PET-MAD, by classical dynamics at 300 K predicts that Ti₄ScN₅ in Immm (temperature: 1600) has a linear thermal expansion at 300 K in dynamics under a universal potential of 8.9 10⁻⁶/K.
PET-OMat, by classical dynamics at 300 K gives Fe₃O₈ in R-3m (temperature: 1600) a linear thermal expansion at 300 K in dynamics under a universal potential of 11.8 10⁻⁶/K.
PET-MAD, by classical dynamics at 300 K predicts that Pt3Si in C2/m (temperature: 1600) has a linear thermal expansion at 300 K in dynamics under a universal potential of 9.6 10⁻⁶/K.
PET-MAD, by classical dynamics at 300 K gives Al₂SrS₄ in Fddd (temperature: 1200) a linear thermal expansion at 300 K in dynamics under a universal potential of 13.9 10⁻⁶/K.
PET-MAD, by classical dynamics at 300 K predicts that Pt₁₆Y₁₅BaP₁₆ in Fmm2 (temperature: 1200) has a linear thermal expansion at 300 K in dynamics under a universal potential of 12.3 10⁻⁶/K.
PET-OMat, by classical dynamics at 300 K predicts that NdNi6Ge4 in P-6m2 (temperature: 1600) has a linear thermal expansion at 300 K in dynamics under a universal potential of 13.6 10⁻⁶/K.
PET-MAD, by classical dynamics at 300 K gives Sn₅Te₇ in C2/m (temperature: 800) a linear thermal expansion at 300 K in dynamics under a universal potential of 16.1 10⁻⁶/K.
PET-MAD, by classical dynamics at 300 K gives MgLa₂Si₂ in P4/mbm (temperature: 1200) a linear thermal expansion at 300 K in dynamics under a universal potential of 9.8 10⁻⁶/K.
PET-OMat, by classical dynamics at 300 K gives Ta4FeGa in P4/mcc (temperature: 1600) a linear thermal expansion at 300 K in dynamics under a universal potential of 9.4 10⁻⁶/K.
PET-MAD, by classical dynamics at 300 K gives CuAg₂SbTe₄ in I-42m (temperature: 1200) a linear thermal expansion at 300 K in dynamics under a universal potential of 4.7 10⁻⁶/K.
PET-MAD, by classical dynamics at 300 K predicts that Cu2SiTe3 in Cc (temperature: 1200) has a linear thermal expansion at 300 K in dynamics under a universal potential of 11.0 10⁻⁶/K.
PET-MAD, by classical dynamics at 300 K predicts that In₄PtSr in Cmcm (temperature: 800) has a linear thermal expansion at 300 K in dynamics under a universal potential of 19.3 10⁻⁶/K.